Simulation summary

Within r2SCAN+rVV10, NiCoMnMo4B7N7Se2S6Cl6 [P-3] is found to have a magnetization M of 0.00 μB per atom. intermetallic Mn3FeAl4 [P4/mmm] was studied in r2SCAN meta-GGA, where its magnetization M equals 0.07 μB per atom.